Computed values

monoclinic NbVO$_{5}$ (Cm)
functional: B3LYP
calculated minimum direct band gap: 3.635 eV

tetragonal BTO (P4mm), under biaxial strain of +0.75% in the (100) plane
functional: DFT (PBE)
calculated minimum direct band gap: 2.307 eV
experimental value: unstrained BaTiO3 (tetragonal, P4mm): smallest direct gap 3.05 eV (single crystal, 298 K, from k^2 extrapolation, optical absorption edge)

In2AlAs3 (P3m1)
functional: HSE06@PBE
calculated minimum direct band gap: 0.831 eV

orthorhombic GeTiO$_{4}$ (Pmmm), same cell size and shape as GeSiO$_{4}$
functional: DFT (PBE)
calculated minimum direct band gap: 1.728 eV